DFT results

With LDA, we obtain for anatase TiO2 with 1 Sr for Ti and 1 O vacancy in 12 formula units (lowest arrangement found, stress-free, space group P1, the ideal anatase cell's axes a ≤ b) (remark: the same calculation in r2SCAN+rVV10 missed its lab check; the anatase cell is partly reconstructed) a frequency of the a-polarised soft phonon of 259 cm⁻¹, a soft-mode frequency along the b axis of 62 cm⁻¹, an ω_soft (E ∥ c) of 337 cm⁻¹, a relative weight of the soft mode in the phonon part of the permittivity (E ∥ a) of 0.09, a b-axis soft-mode contribution normalized to the b-axis ionic dielectric constant of 0.11 and a c-axis soft-mode contribution normalized to the c-axis ionic dielectric constant of 0.09.
With transition-state theory on r2SCAN-D4//PBE0-D3(BJ), we obtain for the gas-phase reaction Y(dmap)3 + H2O → Y(OH)(dmap)2 + Hdmap (dmap: 1-dimethylamino-2-propoxo) (remark: not checked against measurements; the saddle lies below the separated products; the reactants first form a complex; the barrier from the reactants' complex may be much higher) a log10 of the pseudo-first-order rate coefficient (s⁻¹) at 200 °C under 100 Pa of the co-reactant of 5.5, a log10 of the pseudo-first-order rate coefficient (s⁻¹) at 300 °C under 100 Pa of the co-reactant of 6.3 and a log10 of the pseudo-first-order rate coefficient (s⁻¹) at 400 °C under 100 Pa of the co-reactant of 6.3.
With PBE0-D3(BJ), we obtain for the gas-phase reaction AlEt2Cl + H2O → AlEtCl(OH) + C2H6 (remark: not checked against measurements; the reactants first form a complex; the barrier from the reactants' complex may be much higher) a single-step enthalpy of the transition state relative to separated reactants at 298 K of -23.7 kJ/mol and an activation entropy at 298 K and 1 bar for a single step, relative to separated reactants of -155 J/(mol K).
Calculations on CH3I* on the Si-terminated hexagonal MoSi2(10-11) surface with optB88-vdW//rev-vdW-DF2 (remark: the same calculation in rev-vdW-DF2 missed its lab check) yield an Ead (negative = bound) of -0.55 eV and a ΔE_form with CH4, HI and H2 gases as the energy reference of 0.08 eV.
Calculations on the decomposition of chemisorbed or physisorbed CCHCHCHC to surface-bound CCHCHCC and H on Al/Co-terminated CoAl(110) with rev-vdW-DF2 (remark: not checked against measurements) yield a surface reaction energy ΔE, each adsorbate in its own cell of 0.36 eV.
With harmonic transition-state theory on rev-vdW-DF2, we obtain for the reaction TiCpNCl* → TiCpCl* + N* on N/Ti-terminated TiN(100) (remark: this method missed its lab check on barriers) a log10 of the forward rate constant in s⁻¹ at 200 °C of -13.6, a log10 of the forward rate constant in s⁻¹ at 300 °C of -9.0, a log10 of the forward rate constant in s⁻¹ at 400 °C of -5.7 and a lg(k_rev/s⁻¹) at 300 °C, site-normalised, unit coverages of 11.3.
With transition-state theory on rev-vdW-DF2//r2SCAN+rVV10, we obtain for the reaction GeCl4 → GeCl3* + Cl* on adsorbate-free Ge(100) with p(2×2) dimer buckling (cell footprint 1.28 nm², gas pressure set to 10 Pa) (remark: this method missed its lab check on sticking probabilities; a lower path may exist) a log₁₀ of the net reaction rate per surface site (s⁻¹) at 150 °C, side reactions ignored of 2.0, a log₁₀ of the net reaction rate per surface site (s⁻¹) at 250 °C, side reactions ignored of 1.7, a log₁₀ of the net reaction rate per surface site (s⁻¹) at 350 °C, side reactions ignored of 1.5 and a log₁₀ of the net reaction rate per surface site (s⁻¹) at 450 °C, side reactions ignored of 1.4.
Calculations on the reaction P-O + H2 → P-H + H-O of one molecule with one P-O bond in phosphosilicate glass with one P to eight Si (modelled as Si32P4O74) (at one 1.55 Å bond picked for a low transition state, with the attacked P bonded to 4 O, and the leaving O to 1 P and 1 Si at an angle of 147° to the bond, with the molecule beside it, before it reacts) with r2SCAN+rVV10 (remark: the glass is a bond-switching model) yield a distance between the attacked P and the leaving O of 1.55 Å, an internuclear distance r between the target phosphorus and the molecule's hydrogen atom that attacks it of 3.84 Å, a d(H_attacking–H_transferred) of 0.75 Å and a d(O_leaving–H_transferred) of 3.37 Å.
With rev-vdW-DF2, we obtain for CHOH on the Sc/Si-terminated ScSi(010) surface (c < a < b setting) (remark: this method missed its lab check) a ΔE_form with CH4, H2O and H2 gases as the energy reference of 1.64 eV.
Calculations on the reaction GeH4 → GeH3* + H* (dissociative adsorption) on Ir(111) clean surface (1.02 nm² surface cell) with rev-vdW-DF2//r2SCAN+rVV10 (remark: not checked against measurements; other bonds change too) yield an energy of the product relative to the separated reactants of -2.26 eV.
With HSE06 on r2SCAN+rVV10 geometries, we obtain for t-ZrO2 (space group P42/nmc) co-doped with 12.5% Al and 6.25% Ti on cation sites plus 3.12% compensating V_O per O site (relaxed lattice parameters and positions (zero stress), one Zr26Al4Ti2O62 SQS, no configurational averaging) (remark: the same calculation in r2SCAN+rVV10 missed its lab check) an E − E_Pca2_1 of -48.8 meV per formula unit.
Calculations on the reaction 1/2 [RhCl(CO)2]2(g) + 1/6 B2H6(g) → Rh(s) + 1/3 BCl3(g) + 2 CO(g) + 1/2 H2(g) with RPBE//rev-vdW-DF2 (remark: this method missed its lab check, putting depositions too far uphill) yield an E_elec(products) − E_elec(reactants) of 1.28 eV, a reaction free energy ΔG(T = 200 °C, pi = 1 bar for each gas) of -0.30 eV, a reaction free energy ΔG(T = 300 °C, pi = 1 bar for each gas) of -0.59 eV and a reaction free energy ΔG(T = 400 °C, pi = 1 bar for each gas) of -0.87 eV.
Calculations on adsorbed Mo(C6H6)2 on alpha-cristobalite SiO2(101), 4.9 single SiOH/nm² (adsorbed without dissociation, 0.61/nm²) with r2SCAN+rVV10 yield a Bader charge on the adsorbate (net, positive for electron loss) of 0.07 e and a vacuum level shift ΔE_vac due to adsorption of -0.50 eV.
Calculations on Mg2Au (space group Pnma, no. 62) (r2SCAN-relaxed structure, b < a < c) with LAK + Boltzmann transport with a constant mean free path (remark: the same calculation in r2SCAN missed its lab check) yield a Hall carrier density at 295 K from the absolute value of the average Hall coefficient of 16.7 ×10²² cm⁻³ and a Hall-effect mobility at 295 K per nm of carrier mean free path of 0.347 cm²/Vs.
Calculations on the hydrogen interstitial in tantalum hemicarbide (space group P-3m1, no. 164) (preferred site, H chemical potential from H2(g)) with PBEsol on rescaled r2SCAN geometries (remark: not checked against measurements) yield a solution energy without ZPE correction of -0.48 eV and a dissolution energy with r2SCAN zero-point correction of -0.44 eV.
With ωB97M-V//ωB97X-D3(BJ), we obtain for the gas-phase dissociation SiH3(SMe)⁺ → SiH3⁺ + SMe (remark: not checked against measurements) a ΔE of dissociation at 0 K of 2.66 eV.